First-principles data

boron phosphide (P-6m2, no. 187), initial space group P-6m2
functional: r²SCAN+rVV10
energy relative to the wurtzite structure: 410.1 meV/atom

Ge9Si (R3m, no. 160), uniaxial strain ε = +1% along [11-20]
functional: GFN1-xTB (tight binding)
volume: 24 Å³ per atom

Cu3Au-type NiPt3
functional: PBEsol
elastic constant C44: 121.2 GPa
largest spin moment on one atom: 0.739 μB
Poisson's ratio (Hill average): 0.337
longitudinal speed of sound in a polycrystal: 4.593 km/s
transverse speed of sound in a polycrystal: 2.280 km/s
elastic Debye temperature: 316.1 K

InNbS4 (I-4, no. 82)
functional: PBEsol
lowest optical phonon at the zone centre (negative if imaginary): 63.18 cm⁻¹

V3Al2N (P4132, no. 213)
functional: PBE
remark: doubtful: it includes the strain energy of another functional's geometry
energy of formation: -0.6 eV per atom

SnTiN2 (R-3m), at 15 GPa
functional: PBEsol
mean Fermi velocity: 2.755 10⁵ m/s

CuFeP (P-62m, no. 189), external pressure of 4 GPa
functional: PBE
lattice constant a: 5.956 Å
lattice constant c: 3.424 Å
density: 7.122 g/cm³
mean distance to the nearest neighbour: 2.289 Å
shortest distance from P to its first shell of neighbours: 2.238 Å
longest distance from P to its first shell of neighbours: 2.502 Å

Mg2SnSiN4 (I-4, no. 82), uniaxial strain ε = +0.75% along [100]
functional: PBE
energy relative to the unstrained cell: 0.304 meV/atom
uniaxial stress, positive in tension: 1.034 GPa